Computed values

BaCu2As4 (Fddd)
functional: r2SCAN meta-GGA
interband ε2 (0.5 eV): 17
interband ε2 (0.75 eV): 16
interband ε2 (1 eV): 12
interband ε2 (1.25 eV): 11
interband ε2 (1.5 eV): 12
interband ε2 (2 eV): 14

Ag2SnSe3 (Cmc21)
functional: r2SCAN meta-GGA
r2SCAN gap without the coupling: 0.20 eV
experiment: Ag2SnSe3 (phase not stated): band gap 0.84 eV (77 K, photoelectric gap, photoconductivity)

Tl8NpS6 (R-3)
functional: r2SCAN+rVV10
hole mass (in the ab plane): 1.1 m_e
hole mass (along c): 5.6 m_e

Sc3PdCu8 (P3m1)
functional: r2SCAN meta-GGA
plasma frequency: 3.14 eV
rms Fermi velocity: 2.91 ×10⁵ m/s
resistivity times mean free path: 16.3 ×10⁻¹⁶ Ω m²
lowest plasma frequency: 2.68 eV
highest plasma frequency: 3.35 eV
resistivity times mean free path along best axis: 13.9 ×10⁻¹⁶ Ω m²

HfFeH3 (Cmcm)
functional: r2SCAN meta-GGA
electron mass (along b): 0.74 m_e
electron mass (along a): 1.2 m_e
electron mass (along c): 1.9 m_e

Ta2FeCo9 (P4/mmm)
functional: r2SCAN meta-GGA
sizes of spin moments (with spin-orbit coupling, Ta): 0.26 μB
sizes of spin moments (with spin-orbit coupling, Fe): 3.01 μB
net spin moment (with spin-orbit coupling): 12.42 μB per formula unit

Rb3Mg2SnF9 (P-3m1)
functional: r2SCAN meta-GGA
electrons per atom (filled shells, F 2p): 5.8
band centre from the valence band top (filled shells, F 2p): -3.81 eV

K2B12H12 (Fm-3)
functional: r2SCAN meta-GGA
elastic constant (C11): 22.4 GPa
elastic constant (C12): 8.6 GPa
elastic constant (C44): 5.3 GPa